scalar-relativistic LDA predicts that a free pair of neutral lithium and silicon atoms (head-on approach along the lowest potential curve found, at the stated c.m. energy) (remark: not checked against measurements) has an internuclear separation at closest approach for E = 1000 eV of 0.2047 angstrom and an internuclear separation at closest approach for E = 3000 eV of 0.1072 angstrom.
rev-vdW-DF2 predicts that chain-C6 adsorbed on Mo(321) (chain-C6: a chain of bare carbon atoms) (remark: this method missed its lab check) has a formation energy (reference species: CH4(g), H2(g)) of 6.63 eV.